Compound & Space group & Case & Theory & Lowest optical-branch frequency at the BZ center (negative for an imaginary mode) [1/cm] \\
\hline
FeCaO2 & P4/mmm & cell parameters taken from CaCuO2 & PBEsol & 198.6 \\
gold diantimonide (AuSb2) & Pnnm & - & r2SCAN & 46.96 \\